Computed values

With r²SCAN+rVV10, we obtain for the etch step (*Si)SiCl3 + Cl2(g) → *SiCl + SiCl4(g) (Cl2 breaking the last Si-Si back bond; once the site has reacted with 2 HCl) on Si(111) capped by a monolayer of H, one on each topmost Si (1.15 nm² cell) a Si-Cl distance of the newly formed bond in the product of 2.14 angstrom.